* Cu(acac)2 adsorbed on Al-terminated θ-CuAl2(001), acac: acetylacetonate: rev-vdW-DF2 (remark: the surface itself rearranges) ZPE change on adsorption -0.06 eV, adsorption-induced work function shift Δφ for a surface area of 1.83 nm² per adsorbate -0.66 eV
* CH₂CHCHCH₂ on the Al-terminated (101̄1) surface of Ni₂Al₃: rev-vdW-DF2 ZPE change on adsorption 0.03 eV, net adsorbate charge (Bader partitioning of the electron density) -1.46 e, adsorption-induced work function shift Δφ for a surface area of 1.21 nm² per adsorbate -0.09 eV, ω_max of the adsorbate (harmonic) 3034 1/cm